Calculated properties

DFT-r2SCAN run on Sr2PtAu [P4/mmm] finished: D_calc = 9.017 g/cc, mean nearest-neighbor separation = 3.209 Å, cell length a = 3.735 Å, c lattice constant = 7.488 Å, mean Sr-site bond distance (CN = 14) = 3.453 Å
r2SCAN+rVV10 run on ordered MoS0.5Se0.5Te [R3m], -2.4% biaxial strain in the (0001) plane finished: relative change in the (0001) interplanar spacing = 1.520 %
DD-PBE0 run on IrSF [P3m1], at 6 GPa finished: computed lowest direct band-gap energy E_dir = 2.804 eV
HISS run on S (sulfur) [C2221] finished: computed Eg = 3.0 eV; vs lab value: S (Fddd): band gap 2.6 eV (300 K)